Computed values

Y2SiO4S in Pbcm was studied in r²SCAN, where its formation energy equals -3.3 eV/atom.
Within r²SCAN, the Ba-Zr-Tc-Bi compound BaZr4Tc3Bi in P4/nmm is found to have a formation energy of -0.5 eV/atom.
Sr3Ru3O13 in P-1 was studied in r²SCAN, where its formation energy equals -1.7 eV/atom.
Within r²SCAN, Ni2ZnSi3 (nickel zinc silicide) in P-4m2 (no spin) is found to have a formation energy of -0.3 eV/atom.
Within r²SCAN, WAl3 in C2/m is found to have a formation energy of -0.2 eV/atom.
Within r²SCAN, Sc2Nb2AlC2Cl in P63/mmc is found to have a formation energy of -1.0 eV/atom.
Mn2Sc3AlO8 (manganese scandium aluminum oxide) in P4332 was studied in r2SCAN+U, where its formation energy equals -3.3 eV/atom.
LaNdS2 (lanthanum neodymium sulfide) in R-3m (no spin) was studied in r²SCAN, where its formation energy equals -2.4 eV/atom.
Within r²SCAN, Ba2Sr2CuAsS3 in P63/mmc is found to have a formation energy of -1.9 eV/atom.
Eu3(BO3)2 in C2/c was studied in r²SCAN, where its formation energy equals -3.0 eV/atom.
Within r²SCAN, Al2TiO5 (aluminum titanium oxide) in Pnma is found to have a formation energy of -3.3 eV/atom. As measured, Al2TiO5 (Cmcm) has a formation enthalpy of -629.9 kcal/mol (298 K).
Within r²SCAN, Hf3H2Te2 in I41/acd is found to have a formation energy of -0.6 eV/atom.
Within r2SCAN+U+rVV10, Co4(TeO6)(TeO3)2 in P-1 is found to have a formation energy of -1.1 eV/atom.
CaMgHf2O6 in R-3 was studied in r²SCAN, where its formation energy equals -3.5 eV/atom.
NaBa2BiTe (sodium barium bismuth telluride) in P4/nmm was studied in r2SCAN+rVV10, where its formation energy equals -1.4 eV/atom.
Within r²SCAN, Nb4Ni3Ge7 (niobium nickel germanide) in F222 is found to have a formation energy of -0.3 eV/atom.
Within r²SCAN, NaZr5N7 (sodium zirconium nitride) in Cmcm is found to have a formation energy of -1.6 eV/atom.
Within r²SCAN, GdCu8Mg3VSi3Te4Se12 in Pm is found to have a formation energy of -0.6 eV/atom.
Within r2SCAN+rVV10, In2Mo3O12 in R-3c is found to have a formation energy of -2.0 eV/atom.
ordered Mg0.75Zn0.25O in I4/mmm was studied in r²SCAN, where its formation energy equals -2.6 eV/atom.
Within r2SCAN+rVV10, Sr9B8O2N12S5 in C2 is found to have a formation energy of -1.7 eV/atom.
the Zr-Ni-Pt compound Zr3Ni5Pt4 in C2/m was studied in r²SCAN, where its formation energy equals -0.8 eV/atom.
Within r2SCAN+rVV10, Tl3Si26 in P3m1 is found to have a formation energy of 0.0 eV/atom.
Within r2SCAN+rVV10, CuCrO4 (copper chromium oxide) in P21/c is found to have a formation energy of -1.5 eV/atom.
Within r2SCAN+rVV10, Tl2HgCdInTa3O14 in C2/m is found to have a formation energy of -2.1 eV/atom.
SrW2O7 (strontium tungsten oxide) in P-1 was studied in r²SCAN, where its formation energy equals -2.6 eV/atom.
Within r²SCAN, the Cu-Bi compound CuBi in Pmma is found to have a formation energy of 0.1 eV/atom.
Within r²SCAN, Si2AsH4 in R-3 is found to have a formation energy of 0.0 eV/atom.
the Na-Ta-Bi compound NaTa13Bi2 in P4/mmm was studied in r2SCAN+rVV10, where its formation energy equals 0.0 eV/atom.
Within r²SCAN, CeZr2N4 (cerium zirconium nitride) in Pnma is found to have a formation energy of -1.7 eV/atom.
Within r2SCAN+rVV10, La2O2Te in I4/mmm is found to have a formation energy of -3.3 eV/atom.
Within r2SCAN0, Sr8Ca7HgO16 (strontium calcium mercury oxide) in Fmmm is found to have a formation energy of -2.9 eV/atom.